Calculated properties

1. NbTaV10 (C2/m): mBEEF (remark: doubtful: it includes the strain energy of another functional's geometry) energy of mixing from NbV5 and TaV5 in the P-3m1 structure -0.353 meV/atom